First-principles data

Q: What does DFT (r2SCAN) give for Hf$_{2}$Pd$_{3}$Au$_{3}$ (R32, No. 155)?
A: The mean Bader charge (Hf) is 1.88 e, the mean Bader charge (Pd) is -0.53 e and the mean Bader charge (Au) is -0.72 e.

Task: estimate the DFT (r2SCAN) result for Y$_{2}$CoPt$_{3}$Si$_{4}$ (P$\bar{4}$m2, No. 115).
Answer: mean Bader charge (Y) 1.80 e, mean Bader charge (Co) -0.23 e, mean Bader charge (Pt) -2.22 e and mean Bader charge (Si) 0.82 e

Q: What does DFT (r2SCAN) give for HfTiCN (R3m, No. 160)?
A: The mean Bader charge (Hf) is 2.08 e, the mean Bader charge (Ti) is 1.83 e, the mean Bader charge (C) is -2.06 e and the mean Bader charge (N) is -1.86 e.

Q: What does DFT (r2SCAN) give for KCuScS$_{3}$ (P2$_{1}$/m, No. 11)?
A: The mean Bader charge (K) is 0.83 e, the mean Bader charge (Cu) is 0.58 e, the mean Bader charge (Sc) is 1.86 e and the mean Bader charge (S) is -1.09 e.

Task: estimate the DFT (r2SCAN) result for Co$_{3}$Ir$_{2}$ (P2/c, No. 13).
Answer: mean Bader charge (Co) 0.26 e and mean Bader charge (Ir) -0.40 e

Task: estimate the DFT (r2SCAN) result for ScCu2In (P63/mmc).
Answer: mean Bader charge (Sc) 1.49 e, mean Bader charge (Cu) -0.63 e and mean Bader charge (In) -0.24 e

Task: estimate the DFT (r2SCAN) result for Au$_{6}$ZnIn (P4/mmm, No. 123).
Answer: mean Bader charge (Au) -0.27 e, mean Bader charge (Zn) 0.70 e and mean Bader charge (In) 0.91 e

Task: estimate the r2SCAN+U result for ScTiO$_{3}$ (R$\bar{3}$, No. 148).
Answer: mean Bader charge (Sc) 2.07 e, mean Bader charge (Ti) 2.07 e and mean Bader charge (O) -1.38 e

Task: estimate the DFT (r2SCAN) result for ZrRhIrPt (Pmmm, No. 47).
Answer: mean Bader charge (Zr) 1.85 e, mean Bader charge (Rh) -0.36 e, mean Bader charge (Ir) -0.70 e and mean Bader charge (Pt) -0.79 e

Q: What does DFT (r2SCAN) give for Y2PSe (I41/amd)?
A: The mean Bader charge (Y) is 1.79 e, the mean Bader charge (P) is -2.03 e and the mean Bader charge (Se) is -1.54 e.

Q: What does r2SCAN+rVV10 give for Sr$_{6}$PS$_{4}$ (Cmcm, No. 63)?
A: The mean Bader charge (Sr) is 1.43 e, the mean Bader charge (P) is -2.10 e and the mean Bader charge (S) is -1.55 e.

Q: What does r2SCAN+U give for NaCaMnO4 (Cmcm)?
A: The mean Bader charge (Na) is 0.89 e, the mean Bader charge (Ca) is 1.63 e, the mean Bader charge (Mn) is 1.97 e and the mean Bader charge (O) is -1.12 e.

Q: What does r2SCAN+U give for NaNpSnBr$_{6}$ (P$\bar{3}$1c, No. 163)?
A: The mean Bader charge (Na) is 0.88 e, the mean Bader charge (Np) is 2.00 e, the mean Bader charge (Sn) is 1.26 e and the mean Bader charge (Br) is -0.69 e.

Q: What does r2SCAN+rVV10 give for Rb$_{2}$NbOCl$_{5}$ (I4mm, No. 107)?
A: The mean Bader charge (Rb) is 0.89 e, the mean Bader charge (Nb) is 2.53 e, the mean Bader charge (O) is -0.94 e and the mean Bader charge (Cl) is -0.67 e.

Task: estimate the r2SCAN+U result for Mn$_{2}$In$_{2}$O$_{7}$ (Fd$\bar{3}$m, No. 227).
Answer: mean Bader charge (Mn) 2.04 e, mean Bader charge (In) 2.01 e and mean Bader charge (O) -1.16 e

Q: What does DFT (r2SCAN) give for LiGd4AuO8 (Cmmm)?
A: The mean Bader charge (Li) is 0.90 e, the mean Bader charge (Gd) is 2.14 e, the mean Bader charge (Au) is 1.00 e and the mean Bader charge (O) is -1.31 e.

Q: What does r2SCAN+rVV10 give for CsAgZnCl$_{5}$ (C2/c, No. 15)?
A: The mean Bader charge (Cs) is 0.88 e, the mean Bader charge (Ag) is 0.87 e, the mean Bader charge (Zn) is 1.18 e and the mean Bader charge (Cl) is -0.58 e.

Task: estimate the DFT (r2SCAN) result for RhPdP (F$\bar{4}$3m, No. 216).
Answer: mean Bader charge (Rh) 0.00 e, mean Bader charge (Pd) -0.02 e and mean Bader charge (P) 0.02 e

Task: estimate the DFT (r2SCAN) result for ScNi$_{5}$Al$_{7}$ (Imm2, No. 44).
Answer: mean Bader charge (Sc) 1.52 e, mean Bader charge (Ni) -2.08 e and mean Bader charge (Al) 1.27 e

Q: What does r2SCAN+rVV10 give for CuGaZrTe$_{3}$ (P2$_{1}$/m, No. 11)?
A: The mean Bader charge (Cu) is 0.13 e, the mean Bader charge (Ga) is 0.51 e, the mean Bader charge (Zr) is 1.74 e and the mean Bader charge (Te) is -0.79 e.

Q: What does DFT (r2SCAN) give for CrMn2 (P-3m1)?
A: The mean Bader charge (Cr) is 0.07 e and the mean Bader charge (Mn) is -0.03 e.

Q: What does r2SCAN+rVV10 give for Ag$_{2}$MgSnSe$_{4}$ (I$\bar{4}$, No. 82)?
A: The mean Bader charge (Ag) is 0.33 e, the mean Bader charge (Mg) is 1.64 e, the mean Bader charge (Sn) is 1.30 e and the mean Bader charge (Se) is -0.90 e.

Task: estimate the DFT (r2SCAN) result for Rh$_{2}$VGe (I4/mmm, No. 139).
Answer: mean Bader charge (Rh) -0.65 e, mean Bader charge (V) 1.20 e and mean Bader charge (Ge) 0.09 e

Task: estimate the DFT (r2SCAN) result for HoAgS$_{2}$ (P4$_{1}$2$_{1}$2, No. 92).
Answer: mean Bader charge (Ag) 0.40 e, mean Bader charge (Ho) 1.99 e and mean Bader charge (S) -1.20 e

Q: What does DFT (r2SCAN) give for Tl$_{2}$Ni$_{3}$PdSe$_{6}$ (P$\bar{3}$m1, No. 164)?
A: The mean Bader charge (Tl) is 0.51 e, the mean Bader charge (Ni) is 0.35 e, the mean Bader charge (Pd) is 0.30 e and the mean Bader charge (Se) is -0.40 e.

Task: estimate the DFT (r2SCAN) result for Y$_{3}$Pd$_{2}$Ag$_{2}$ (Cmmm, No. 65).
Answer: mean Bader charge (Y) 1.65 e, mean Bader charge (Pd) -1.19 e and mean Bader charge (Ag) -1.29 e

Q: What does DFT (r2SCAN) give for Ti$_{2}$Co$_{3}$Zn$_{2}$ (R$\bar{3}$m, No. 166)?
A: The mean Bader charge (Ti) is 1.34 e, the mean Bader charge (Co) is -0.84 e and the mean Bader charge (Zn) is -0.08 e.

Q: What does DFT (r2SCAN) give for PrNi$_{2}$Sn$_{2}$ (I4/mmm, No. 139)?
A: The mean Bader charge (Pr) is 1.56 e, the mean Bader charge (Ni) is -0.49 e and the mean Bader charge (Sn) is -0.29 e.

Q: What does r2SCAN+rVV10 give for SnCuNa3Se4 (P21/c, no. 14)?
A: The mean Bader charge (Na) is 0.86 e, the mean Bader charge (Cu) is 0.36 e, the mean Bader charge (Sn) is 1.25 e and the mean Bader charge (Se) is -1.05 e.

Q: What does DFT (r2SCAN) give for Hf$_{4}$Nb$_{2}$C$_{3}$P$_{3}$ (C2/c, No. 15)?
A: The mean Bader charge (Hf) is 1.89 e, the mean Bader charge (Nb) is 1.56 e, the mean Bader charge (C) is -2.07 e and the mean Bader charge (P) is -1.49 e.

Task: estimate the DFT (r2SCAN) result for Ti$_{3}$Cu$_{2}$O (P4$_{1}$32, No. 213).
Answer: mean Bader charge (Ti) 1.18 e, mean Bader charge (Cu) -1.03 e and mean Bader charge (O) -1.48 e

Q: What does r2SCAN+rVV10 give for C$_{16}$H$_{8}$O$_{3}$ (P$\bar{1}$, No. 2)?
A: The mean Bader charge (C) is 0.17 e, the mean Bader charge (H) is 0.09 e and the mean Bader charge (O) is -1.17 e.